Simulation summary

At the optB86b-vdW level, 2L WS₂ (R-type, AbA BcB → AbA CaC sliding) (under a vertical pressure of 4 GPa, sites lettered from the bottom, anions in capitals) (remark: not checked against measurements; this method probably binds layers somewhat too strongly) shows a sliding barrier ΔE of 37.15 meV per unit cell and an interlayer slip barrier per unit interface area of 4.273 meV/Å².